Computed values

Within N12-SX, a (110) film of K2Li2SnTe4 (about 9 Å thick (on the ordered crystal's own axes), with S for the outermost Te) is found to have an electron affinity of 3.35 eV.
Within WC, the (1 0 0) facet of MnP-type RhAs (11.2 Å film) (remark: doubtful: it includes the strain energy of another functional's geometry) is found to have a surface energy of 1.86 J/m2.
Within MACE-MPA-0 (machine-learned potential), a phosphorus-on-nitrogen substitution (P_N) (next to 3 Ca and 3 Zr) in TaZr3Ca4N8 in R-3m, #166 (1 in 16) is found to have a substitution energy of 2.67 eV.
Within PBEsol, MgZn2CoF8 in P-1 is found to have an energy of formation of -2.44 eV/atom.
Within HSE06, a neutral zirconium monovacancy (V_Zr) in Ga5IrZr3 in P31m, #157 (27-atom cell) is found to have a density of states within about 0.4 eV of the Fermi level of 0.243 states/eV per atom.
LaI3 in Cmcm was studied in HSE06+D3(BJ), where its calculated smallest direct gap equals 2.912 eV.
Within MACE-MPA-0 (machine-learned potential), Sn4Co3FeLa4N4 in I-42m, #121 is found to have a bulk modulus of 96 GPa.
Within r2SCAN, Al2Zn3Ag3 in C2/m, #12 is found to have a density of states within about 0.4 eV of the Fermi level of 0.234 states/eV per atom.
A slab cut parallel to the (001) plane of TiCaF6 (about 8 Å thick, with Br for the outermost F) was studied in TASK, where its electron affinity equals 4.62 eV.
Within r2SCAN, the (10-10) surface of Y4AuCu2Zn in R-3m (5.7 Å film) is found to have a density of states within about 0.2 eV of the Fermi level of 0.792 states/eV per atom.
The (1 1 0) facet of WTa2 in Cmcm, #63 (9.4 Å film) was studied in r2SCAN, where its surface energy equals 3.33 J/m2.
The (010) surface of Fe5Ni in C2/m (14.6 Å film) was studied in PBEsol (remark: not the ground state; doubtful), where its work function equals 4.00 eV.